Computed values

At the GGA-PBE level, the (110) surface plane of B2 RuTi in Pm-3m (12.9 Å thin film) shows an electron work function of 4.5 eV. At the GGA-PBE level, the (11-20) surface plane of hexagonal intermetallic HfLiGa in P-6m2 (4.4 Å thin film) shows a surface formation energy of 1.2 J/m^2. At the DFT-LDA level, tetragonal Na2InAgH4O4 in I-42m (remark: doubtful: it relaxed to a cell whose proportions differ from the given one's by over 8%) shows a mixing enthalpy with respect to C2 NaInH2O2 and C2 NaAgH2O2 of 22.88 meV atom⁻¹. According to GGA-PBE, the (100) surface plane of monoclinic Sc2GaAl3N6 (scandium gallium aluminum nitride) in C2/m (13.6 Å thin film) has a surface formation energy of 2.3 J/m^2. According to DFT-LDA, Sb substituting for Te (site 5 of 5) in Cd4ZnTe5 in Cm (1 in 15) (remark: doubtful: it includes the strain energy of another functional's geometry) has an energy of substitution of 1.4 eV. According to PET-MAD-S 1.6 (machine-learned potential), trigonal WMoN2 (tungsten molybdenum nitride) in P3m1 has an average volume per atom of 12 Å^3/atom. At the GGA-PBE level, orthorhombic WMn2B4 (tungsten manganese boride) in Immm shows a DOS within ~0.2 eV of E_F of 0.324 states/eV per atom, an electron spin polarization in an energy window around E_F of -36.68 % and a highest spin magnetic moment among all atomic sites of 1.669 Bohr magnetons. According to GGA-PBEsol, Mg substituting for Bi (Mg(Bi)) in a sheet of Bi2Sb2S3Te3 (1 in every 4 substituted) (remark: doubtful) has an electron work function of 5.4 eV.